Simulation summary

Formula; Case; Method; Remark; log10 of the reactive uptake coefficient at 300 °C, excluding site blocking by the layer
step N2O* → N2* + O* on p-cymene-precovered Ru(0001) (0.6 p-cymene/nm²); 1.59 nm² cell, cymene: p-cymene; harmonic transition-state theory on r2SCAN+rVV10//rev-vdW-DF2; "the same calculation in rev-vdW-DF2 missed its lab check on clean surfaces' barriers; any barrier to entering the layer is left out"; 0.0